Zr3TiS8 (space group R-3m) by WC (remark: doubtful: the cell and its end members may not have kept one structure) => mixing energy relative to TiS$_{2}$ and ZrS$_{2}$ in the Fd$\bar{3}$m structure 8.349 meV/atom
ZrTi3S8 (space group R-3m) by DFT (LDA) (remark: doubtful: the cell and its end members may not have kept one structure) => mixing energy relative to TiS$_{2}$ and ZrS$_{2}$ in the Fd$\bar{3}$m structure 10.29 meV/atom